First-principles data

compound  symmetry  functional  calculated electronic band gap [eV]
CsTaO3  P4mm, tetragonal  HSE06 hybrid DFT  3.88
Cs2CuNbTe4  Fddd, orthorhombic  HSE06 hybrid DFT  1.85